First-principles data

- Mo3Ir5 (Amm2): DFT (r2SCAN) shear elastic modulus 202 GPa, Young's modulus E 508 GPa
- (211)-oriented Mo₇W surface (Im3̄m): DFT (r2SCAN) specific surface energy 3.21 J m-2
- Sc₅Si₃ (P6₃/mcm), nonmagnetic calculation: DFT (r2SCAN) computed energy band gap 0.00 eV [experiment: Sc5Si3 (P63/mcm): band gap = 0 eV (metallic, no gap)]
- LiMg₄O₁₆P₄Sc (P1̄): DFT (r2SCAN) cell volume per atom 12.5 Å^3/atom